Relaxed structures from a DFT study of these cases:
- the reaction Al(CF3COO)2* + F* + CF3COOH(g) → Al(CF3COO)3* + HF(g) at a top Al atom (originally bonded to 3 F and 3 O) on fluorinated α-Al2O3(0001), with 10.2 F per nm²
- the reaction Al(CF3COO)3* → Al vacancy + Al(CF3COO)3(g) at a top Al atom (originally bonded to 3 F and 3 O) on fluorinated α-Al2O3(0001), with 10.2 F per nm²
- the reaction Al* + 3 F* → Al vacancy + AlF3(g) at a top Al atom (originally bonded to 3 F and 3 O) on fluorinated α-Al2O3(0001), with 10.2 F per nm²
- the reaction Al* + 3 F* + 3 CF3COOH(g) → Al vacancy + Al(CF3COO)3(g) + 3 HF(g) at a top Al atom (originally bonded to 3 F and 3 O) on fluorinated α-Al2O3(0001), with 10.2 F per nm²
- a top Al atom (originally bonded to 3 F and 3 O) carrying 2 CF3COO (the surface has 2 F fewer) on fluorinated α-Al2O3(0001), with 10.2 F per nm²
- a top Al atom (originally bonded to 3 F and 3 O) carrying 3 CF3COO (the surface has 3 F fewer) on fluorinated α-Al2O3(0001), with 10.2 F per nm²

They can include metastable forms and reference structures, such as a clean host or a free molecule. Learned potentials proposed many of the starting structures, and made any amorphous part.

A slab (Al56C6F34O76), relaxed in r2SCAN+rVV10 with the first 42 atoms held:
172
Lattice="12.5758 0 0 -6.2879 10.891 0 0 0 30" pbc="T T F"
F 8.126 1.446 6.001
F 3.639 3.002 6.001
F -0.848 4.56 6
F 7.23 6.113 6.001
F 2.74 7.672 6
F -1.755 9.225 6
F 6.331 10.783 6
Al 0.031 0.167 7.603
Al 8.114 1.724 7.604
Al 3.624 3.28 7.603
Al -0.867 4.836 7.604
Al 7.217 6.391 7.604
Al 2.726 7.947 7.604
Al -1.766 9.503 7.603
F 8.436 0.029 8.319
F 3.944 1.584 8.319
F -0.547 3.14 8.318
F 7.538 4.697 8.318
F 3.046 6.253 8.318
F -1.445 7.808 8.318
F 6.639 9.364 8.318
O 11.106 0.622 8.385
O 1.325 1.072 8.357
O 6.614 2.178 8.385
O 9.409 2.628 8.357
O 2.123 3.734 8.385
O 4.918 4.184 8.357
O -2.368 5.29 8.385
O 0.427 5.74 8.357
O 5.716 6.846 8.385
O -4.065 7.295 8.357
O 1.225 8.402 8.385
O 4.02 8.852 8.357
O -3.267 9.957 8.384
O -0.472 10.407 8.357
Al 5.508 1.033 9.221
Al 1.017 2.589 9.221
Al 9.102 4.145 9.221
Al 4.61 5.701 9.221
Al 0.118 7.257 9.221
Al -4.372 8.813 9.221
Al 3.712 10.369 9.221
Al 2.67 0.477 9.543
Al 10.751 2.031 9.537
Al 6.25 3.582 9.547
Al -2.728 6.694 9.538
Al 5.357 8.247 9.539
Al 0.868 9.807 9.537
Al 1.766 5.132 9.55
O 4.301 0.107 10.467
O 6.819 0.519 10.49
O 9.618 0.906 10.471
O -0.206 1.675 10.466
O 2.325 2.084 10.489
O 5.129 2.452 10.478
O 7.881 3.227 10.464
O 10.41 3.647 10.491
O 0.624 4.01 10.485
O 3.385 4.774 10.468
O 5.917 5.196 10.475
O 8.713 5.572 10.475
O -1.112 6.334 10.47
O 1.419 6.747 10.481
O 4.218 7.122 10.462
O 6.984 7.894 10.462
O -3.065 8.304 10.481
O -0.269 8.683 10.467
O 2.497 9.443 10.462
O 5.021 9.864 10.484
O -4.754 10.239 10.469
Al 0.028 0.021 11.287
Al 8.09 1.571 11.29
Al 3.611 3.117 11.332
Al -0.889 4.684 11.312
Al 7.184 6.234 11.292
Al 2.71 7.775 11.287
Al -1.782 9.348 11.276
Al 5.393 1.048 11.85
Al 0.898 2.606 11.841
Al 8.943 4.176 11.815
Al 4.461 5.687 11.826
Al -0.007 7.238 11.811
Al -4.498 8.807 11.813
Al 3.598 10.348 11.796
O 8.4 0.149 12.638
O 11.197 0.495 12.61
O 1.082 0.958 12.647
O 3.876 1.669 12.647
O 9.2 2.529 12.621
O 4.701 4.055 12.627
O 0.188 5.598 12.631
O 5.755 6.746 12.613
O 8.297 7.158 12.632
O -1.508 7.917 12.646
O 1.28 8.289 12.601
O 3.802 8.702 12.633
O 6.566 9.476 12.642
O -3.189 9.849 12.606
O 6.713 2.047 12.658
O -0.647 3.23 12.697
O 2.186 3.599 12.666
O 7.439 4.809 12.661
O -2.33 5.143 12.695
O 2.95 6.349 12.658
O -0.664 10.281 12.695
Al 10.761 2.061 13.43
Al 2.694 0.543 13.544
Al 0.979 9.889 13.507
Al 6.281 3.661 13.649
Al -2.661 6.802 13.587
Al 5.414 8.349 13.569
Al 1.805 5.188 13.657
Al 8.085 1.612 13.902
Al -0.967 4.669 13.939
Al 7.063 6.263 13.867
Al 2.591 7.758 13.87
Al -1.865 9.325 13.863
Al 6.21 10.856 13.901
Al 3.542 3.098 13.954
F 7.029 0.403 14.695
F 5.112 2.734 14.724
O 1.471 6.68 14.74
O 6.774 7.797 14.716
O -3.008 8.243 14.71
O 2.271 9.289 14.714
O 5.02 9.751 14.738
F -2.227 10.792 14.719
O 9.717 1.118 14.767
O 2.532 1.895 14.768
O 7.703 3.108 14.781
F 0.559 4.284 14.758
O 3.194 4.648 14.778
O 6.004 5.146 14.766
F 8.653 5.74 14.756
O -1.334 6.205 14.776
F 4.153 7.243 14.802
F -0.333 8.834 14.816
O -0.359 1.531 14.925
O -4.831 10.54 14.874
O 10.476 3.499 14.957
Al -4.531 8.799 15.417
Al 3.489 10.313 15.42
Al 4.482 5.546 15.521
Al -0.031 7.126 15.498
Al 8.862 4.125 15.561
Al 1.261 1.387 15.797
Al 10.85 2.017 16.089
O 1.362 2.849 16.942
O 2.407 10.76 16.901
O 11.168 0.308 16.99
O 9.291 2.028 17.144
F 8.854 4.671 17.102
F 4.446 5.846 17.13
F -0.045 7.351 17.118
F -4.557 8.785 17.065
O 0.788 0.418 17.343
C 8.555 1.024 17.359
O -0.828 3.009 17.35
F 6.467 2.049 17.545
C 0.374 3.336 17.526
C 5.95 10.847 17.577
F 5.315 8.661 18.118
C 7.321 1.294 18.249
F 1.635 5.209 18.202
F 6.718 0.165 18.59
C 0.669 4.396 18.61
C 5.748 9.789 18.686
F -0.412 5.09 18.915
F 7.678 1.954 19.346
F 6.838 9.571 19.383
F 4.786 10.242 19.508
F 1.09 3.739 19.705

A slab (Al56C6F34O76), relaxed in r2SCAN+rVV10 with the first 42 atoms held:
172
Lattice="12.5758 0 0 -6.2879 10.891 0 0 0 30" pbc="T T F"
F 8.126 1.446 6.001
F 3.639 3.002 6.001
F -0.848 4.56 6
F 7.23 6.113 6.001
F 2.74 7.672 6
F -1.755 9.225 6
F 6.331 10.783 6
Al 0.031 0.167 7.603
Al 8.114 1.724 7.604
Al 3.624 3.28 7.603
Al -0.867 4.836 7.604
Al 7.217 6.391 7.604
Al 2.726 7.947 7.604
Al -1.766 9.503 7.603
F 8.436 0.029 8.319
F 3.944 1.584 8.319
F -0.547 3.14 8.318
F 7.538 4.697 8.318
F 3.046 6.253 8.318
F -1.445 7.808 8.318
F 6.639 9.364 8.318
O 11.106 0.622 8.385
O 1.325 1.072 8.357
O 6.614 2.178 8.385
O 9.409 2.628 8.357
O 2.123 3.734 8.385
O 4.918 4.184 8.357
O -2.368 5.29 8.385
O 0.427 5.74 8.357
O 5.716 6.846 8.385
O -4.065 7.295 8.357
O 1.225 8.402 8.385
O 4.02 8.852 8.357
O -3.267 9.957 8.384
O -0.472 10.407 8.357
Al 5.508 1.033 9.221
Al 1.017 2.589 9.221
Al 9.102 4.145 9.221
Al 4.61 5.701 9.221
Al 0.118 7.257 9.221
Al -4.372 8.813 9.221
Al 3.712 10.369 9.221
Al 2.67 0.477 9.543
Al 10.751 2.032 9.536
Al 6.249 3.582 9.547
Al -2.727 6.694 9.538
Al 5.357 8.247 9.538
Al 0.868 9.806 9.536
Al 1.766 5.132 9.55
O 4.301 0.107 10.467
O 6.819 0.519 10.489
O 9.618 0.906 10.47
O -0.206 1.675 10.466
O 2.325 2.084 10.49
O 5.128 2.452 10.478
O 7.881 3.228 10.462
O 10.41 3.647 10.49
O 0.624 4.01 10.485
O 3.385 4.774 10.468
O 5.916 5.196 10.475
O 8.713 5.572 10.474
O -1.111 6.334 10.47
O 1.419 6.747 10.482
O 4.218 7.122 10.462
O 6.984 7.894 10.462
O -3.065 8.304 10.481
O -0.268 8.683 10.467
O 2.497 9.443 10.462
O 5.021 9.863 10.484
O -4.754 10.239 10.469
Al 0.028 0.021 11.285
Al 8.09 1.571 11.287
Al 3.611 3.118 11.333
Al -0.889 4.685 11.313
Al 7.184 6.234 11.292
Al 2.71 7.775 11.288
Al -1.781 9.348 11.277
Al 5.392 1.048 11.85
Al 0.899 2.606 11.841
Al 8.943 4.178 11.814
Al 4.462 5.687 11.827
Al -0.007 7.239 11.812
Al -4.498 8.807 11.813
Al 3.597 10.347 11.795
O 8.399 0.15 12.636
O 11.198 0.494 12.606
O 1.082 0.958 12.647
O 3.876 1.669 12.649
O 9.199 2.53 12.618
O 4.701 4.055 12.628
O 0.189 5.599 12.632
O 5.756 6.746 12.613
O 8.297 7.158 12.632
O -1.508 7.916 12.647
O 1.281 8.29 12.603
O 3.803 8.702 12.633
O 6.567 9.476 12.642
O -3.19 9.848 12.607
O 6.713 2.048 12.656
O -0.647 3.23 12.697
O 2.186 3.598 12.669
O 7.439 4.808 12.659
O -2.328 5.144 12.693
O 2.951 6.349 12.66
O -0.664 10.281 12.696
Al 10.76 2.059 13.421
Al 2.694 0.543 13.544
Al 0.979 9.89 13.509
Al 6.281 3.66 13.649
Al -2.662 6.801 13.589
Al 5.415 8.349 13.57
Al 1.806 5.189 13.659
Al 8.086 1.613 13.897
Al -0.967 4.67 13.94
Al 7.065 6.262 13.867
Al 2.593 7.761 13.873
Al -1.865 9.324 13.865
Al 6.209 10.855 13.899
Al 3.541 3.096 13.956
F 7.026 0.407 14.69
F 5.112 2.733 14.725
F 8.654 5.735 14.749
O 1.474 6.681 14.741
O 6.774 7.796 14.716
O -3.009 8.243 14.712
O 2.274 9.293 14.718
O 5.019 9.752 14.736
F -2.228 10.791 14.72
O 9.719 1.121 14.756
O 2.53 1.893 14.771
O 7.702 3.105 14.783
F 0.558 4.285 14.761
O 3.194 4.647 14.782
O 6.006 5.144 14.764
O -1.333 6.207 14.776
F 4.154 7.242 14.806
F -0.332 8.834 14.817
O -0.359 1.53 14.924
O -4.832 10.539 14.876
O 10.475 3.505 14.956
Al -4.531 8.797 15.418
Al 3.491 10.321 15.427
Al 4.486 5.543 15.522
Al -0.029 7.125 15.498
Al 8.859 4.122 15.573
Al 1.257 1.379 15.797
Al 10.846 2.023 16.076
O 2.367 10.802 16.879
O 11.131 0.302 16.97
O 1.36 2.832 16.953
O 9.273 2.066 17.104
F 8.857 4.71 17.099
F 4.469 5.833 17.133
F -0.028 7.351 17.118
F -4.563 8.788 17.066
O 0.75 0.405 17.339
C 8.512 1.075 17.308
O -0.831 2.998 17.349
C 0.371 3.323 17.53
C 5.911 10.833 17.561
F 6.734 2.527 17.845
F 6.371 0.405 18.071
F 5.274 8.641 18.07
C 7.278 1.363 18.193
F 1.631 5.196 18.21
C 0.664 4.384 18.615
C 5.696 9.764 18.658
F -0.418 5.079 18.916
F 6.777 9.541 19.367
F 7.674 1.432 19.468
F 4.721 10.205 19.469
F 1.079 3.725 19.711

A slab (Al56C6F34O76), relaxed in r2SCAN+rVV10 with the first 42 atoms held:
172
Lattice="12.5758 0 0 -6.2879 10.891 0 0 0 30" pbc="T T F"
F 8.126 1.446 6.001
F 3.639 3.002 6.001
F -0.848 4.56 6
F 7.23 6.113 6.001
F 2.74 7.672 6
F -1.755 9.225 6
F 6.331 10.783 6
Al 0.031 0.167 7.603
Al 8.114 1.724 7.604
Al 3.624 3.28 7.603
Al -0.867 4.836 7.604
Al 7.217 6.391 7.604
Al 2.726 7.947 7.604
Al -1.766 9.503 7.603
F 8.436 0.029 8.319
F 3.944 1.584 8.319
F -0.547 3.14 8.318
F 7.538 4.697 8.318
F 3.046 6.253 8.318
F -1.445 7.808 8.318
F 6.639 9.364 8.318
O 11.106 0.622 8.385
O 1.325 1.072 8.357
O 6.614 2.178 8.385
O 9.409 2.628 8.357
O 2.123 3.734 8.385
O 4.918 4.184 8.357
O -2.368 5.29 8.385
O 0.427 5.74 8.357
O 5.716 6.846 8.385
O -4.065 7.295 8.357
O 1.225 8.402 8.385
O 4.02 8.852 8.357
O -3.267 9.957 8.384
O -0.472 10.407 8.357
Al 5.508 1.033 9.221
Al 1.017 2.589 9.221
Al 9.102 4.145 9.221
Al 4.61 5.701 9.221
Al 0.118 7.257 9.221
Al -4.372 8.813 9.221
Al 3.712 10.369 9.221
Al 2.67 0.477 9.543
Al 10.751 2.031 9.537
Al 6.25 3.582 9.547
Al 1.766 5.132 9.55
Al -2.728 6.694 9.538
Al 5.357 8.247 9.538
Al 0.868 9.806 9.536
O 4.301 0.107 10.467
O 6.819 0.519 10.49
O 9.618 0.906 10.471
O -0.206 1.675 10.467
O 2.325 2.084 10.489
O 5.129 2.452 10.478
O 7.881 3.227 10.464
O 10.41 3.647 10.491
O 0.624 4.01 10.485
O 3.385 4.774 10.467
O 5.917 5.196 10.475
O 8.714 5.572 10.475
O -1.112 6.333 10.47
O 1.419 6.747 10.481
O 4.218 7.122 10.462
O 6.984 7.894 10.463
O -3.065 8.304 10.481
O -0.269 8.683 10.467
O 2.497 9.443 10.462
O 5.021 9.864 10.485
O -4.754 10.239 10.469
Al 0.028 0.021 11.287
Al 8.09 1.571 11.29
Al 3.611 3.117 11.331
Al -0.889 4.684 11.313
Al 7.184 6.234 11.292
Al 2.71 7.775 11.286
Al -1.782 9.348 11.277
Al 5.393 1.049 11.85
Al 0.898 2.606 11.84
Al 8.943 4.176 11.816
Al 4.462 5.687 11.826
Al -0.008 7.238 11.81
Al -4.498 8.807 11.813
Al 3.598 10.349 11.796
O 8.4 0.149 12.638
O 11.197 0.495 12.611
O 1.082 0.958 12.647
O 3.876 1.669 12.647
O 9.2 2.529 12.622
O 4.702 4.055 12.627
O 0.187 5.598 12.632
O 5.756 6.746 12.612
O 8.297 7.157 12.632
O -1.508 7.916 12.646
O 1.28 8.289 12.6
O 3.803 8.702 12.633
O 6.566 9.477 12.642
O -3.189 9.848 12.606
O 6.713 2.047 12.658
O -0.647 3.23 12.698
O 2.186 3.599 12.666
O 7.44 4.808 12.661
O -2.33 5.143 12.696
O 2.951 6.349 12.657
O -0.664 10.281 12.695
Al 10.761 2.062 13.432
Al 2.694 0.543 13.544
Al 0.978 9.889 13.506
Al 6.282 3.66 13.649
Al -2.662 6.802 13.589
Al 5.415 8.349 13.569
Al 1.806 5.188 13.656
Al 8.086 1.612 13.902
Al -0.967 4.669 13.939
Al 7.064 6.262 13.867
Al 2.591 7.758 13.868
Al -1.866 9.325 13.864
Al 6.211 10.857 13.902
Al 3.543 3.098 13.953
F 7.03 0.403 14.696
F 5.112 2.734 14.723
O 1.472 6.679 14.739
O 6.774 7.797 14.714
O -3.01 8.244 14.712
O 2.27 9.288 14.711
O 5.022 9.751 14.74
F -2.226 10.793 14.719
O 9.718 1.117 14.767
O 2.533 1.895 14.767
O 7.702 3.106 14.783
F 0.559 4.284 14.757
O 3.194 4.648 14.778
O 6.004 5.145 14.765
F 8.653 5.738 14.757
O -1.334 6.206 14.777
F 4.153 7.243 14.802
F -0.333 8.833 14.814
O -0.358 1.531 14.926
O -4.83 10.54 14.874
O 10.476 3.499 14.957
Al -4.533 8.799 15.417
Al 3.488 10.312 15.415
Al 4.482 5.546 15.52
Al -0.029 7.126 15.497
Al 8.862 4.124 15.564
Al 1.263 1.389 15.797
Al 10.853 2.018 16.093
O 1.365 2.855 16.938
O 2.417 10.754 16.9
O 11.177 0.319 17
O 9.291 2.026 17.142
F 8.86 4.671 17.105
F 4.451 5.841 17.13
F -0.031 7.361 17.116
F -4.571 8.787 17.065
O 0.799 0.425 17.346
O -0.825 3.018 17.349
C 8.56 1.018 17.357
C 0.378 3.345 17.522
C 5.959 10.859 17.586
F 6.613 2.263 17.76
F 5.318 8.679 18.143
F 1.653 5.21 18.193
C 7.345 1.274 18.278
F 6.592 0.19 18.392
C 0.679 4.407 18.602
C 5.758 9.809 18.702
F -0.396 5.114 18.9
F 6.851 9.591 19.395
F 7.775 1.638 19.487
F 4.802 10.27 19.527
F 1.089 3.75 19.701

A slab (Al56C6F34O76), relaxed in r2SCAN+rVV10 with the first 42 atoms held:
172
Lattice="12.5758 0 0 -6.2879 10.891 0 0 0 30" pbc="T T F"
F 8.126 1.446 6.001
F 3.639 3.002 6.001
F -0.848 4.56 6
F 7.23 6.113 6.001
F 2.74 7.672 6
F -1.755 9.225 6
F 6.331 10.783 6
Al 0.031 0.167 7.603
Al 8.114 1.724 7.604
Al 3.624 3.28 7.603
Al -0.867 4.836 7.604
Al 7.217 6.391 7.604
Al 2.726 7.947 7.604
Al -1.766 9.503 7.603
F 8.436 0.029 8.319
F 3.944 1.584 8.319
F -0.547 3.14 8.318
F 7.538 4.697 8.318
F 3.046 6.253 8.318
F -1.445 7.808 8.318
F 6.639 9.364 8.318
O 11.106 0.622 8.385
O 1.325 1.072 8.357
O 6.614 2.178 8.385
O 9.409 2.628 8.357
O 2.123 3.734 8.385
O 4.918 4.184 8.357
O -2.368 5.29 8.385
O 0.427 5.74 8.357
O 5.716 6.846 8.385
O -4.065 7.295 8.357
O 1.225 8.402 8.385
O 4.02 8.852 8.357
O -3.267 9.957 8.384
O -0.472 10.407 8.357
Al 5.508 1.033 9.221
Al 1.017 2.589 9.221
Al 9.102 4.145 9.221
Al 4.61 5.701 9.221
Al 0.118 7.257 9.221
Al -4.372 8.813 9.221
Al 3.712 10.369 9.221
Al 2.67 0.477 9.543
Al 10.751 2.031 9.536
Al 6.249 3.582 9.547
Al -2.728 6.694 9.538
Al 5.357 8.247 9.538
Al 0.868 9.806 9.537
Al 1.766 5.132 9.55
O 4.301 0.106 10.467
O 6.819 0.519 10.49
O 9.617 0.906 10.47
O -0.206 1.675 10.465
O 2.325 2.084 10.489
O 5.128 2.452 10.478
O 7.881 3.227 10.463
O 10.41 3.647 10.49
O 0.624 4.01 10.485
O 3.385 4.774 10.468
O 5.917 5.196 10.475
O 8.713 5.572 10.475
O -1.111 6.334 10.47
O 1.419 6.748 10.482
O 4.218 7.121 10.462
O 6.985 7.894 10.462
O -3.065 8.305 10.481
O -0.269 8.683 10.467
O 2.497 9.443 10.462
O 5.022 9.863 10.483
O -4.754 10.239 10.468
Al 0.028 0.021 11.284
Al 8.09 1.571 11.288
Al 3.61 3.118 11.333
Al -0.889 4.685 11.312
Al 7.184 6.234 11.291
Al 2.71 7.775 11.288
Al -1.781 9.348 11.278
Al 0.898 2.606 11.84
Al 8.942 4.178 11.815
Al 4.461 5.687 11.827
Al -0.006 7.239 11.812
Al -4.497 8.806 11.812
Al 3.596 10.347 11.795
Al 5.392 1.048 11.85
O 8.399 0.15 12.637
O 11.197 0.494 12.605
O 1.081 0.957 12.647
O 3.875 1.668 12.649
O 9.199 2.53 12.619
O 4.701 4.055 12.628
O 0.188 5.598 12.633
O 5.756 6.745 12.612
O 8.297 7.157 12.631
O -1.508 7.917 12.647
O 1.281 8.291 12.604
O 3.803 8.701 12.631
O 6.567 9.476 12.64
O -3.189 9.848 12.607
O 6.713 2.049 12.657
O -0.647 3.23 12.697
O 2.186 3.598 12.668
O 7.439 4.808 12.66
O -2.329 5.144 12.694
O 2.951 6.349 12.659
O -0.664 10.281 12.697
Al 10.76 2.06 13.423
Al 2.694 0.542 13.544
Al 0.981 9.89 13.51
Al 6.28 3.66 13.649
Al -2.662 6.801 13.588
Al 5.415 8.348 13.567
Al 1.806 5.189 13.658
Al 8.086 1.614 13.898
Al -0.967 4.67 13.939
Al 7.064 6.261 13.867
Al 2.593 7.762 13.873
Al -1.864 9.324 13.865
Al 6.208 10.854 13.896
Al 3.54 3.096 13.957
F 7.025 0.407 14.691
F 5.111 2.732 14.725
O 1.473 6.681 14.741
O 6.773 7.795 14.714
O -3.009 8.243 14.712
O 2.277 9.294 14.719
O 5.02 9.749 14.732
F -2.228 10.792 14.721
O 9.717 1.119 14.758
O 2.528 1.893 14.77
O 7.701 3.106 14.784
F 0.558 4.284 14.761
O 3.194 4.647 14.781
O 6.004 5.144 14.765
F 8.653 5.736 14.751
O -1.334 6.207 14.776
F 4.153 7.242 14.804
F -0.333 8.833 14.819
O -0.362 1.529 14.922
O -4.833 10.539 14.875
O 10.474 3.504 14.956
Al -4.533 8.797 15.415
Al 3.495 10.32 15.433
Al 4.483 5.545 15.521
Al -0.03 7.124 15.499
Al 8.859 4.123 15.571
Al 1.254 1.377 15.795
Al 10.84 2.02 16.075
O 2.361 10.797 16.883
O 11.122 0.285 16.955
O 1.359 2.826 16.955
O 9.273 2.058 17.113
F 8.864 4.705 17.099
F 4.453 5.84 17.132
F -0.028 7.343 17.12
F -4.569 8.788 17.063
O 0.737 0.4 17.336
C 8.513 1.067 17.32
O -0.833 2.986 17.352
C 0.368 3.314 17.533
C 5.901 10.82 17.552
F 6.705 2.49 17.826
F 5.27 8.624 18.047
F 6.406 0.37 18.154
C 7.288 1.357 18.216
F 1.626 5.186 18.216
C 0.658 4.375 18.619
C 5.686 9.745 18.642
F -0.425 5.069 18.916
F 6.766 9.522 19.354
F 7.704 1.495 19.479
F 4.707 10.178 19.454
F 1.07 3.717 19.716
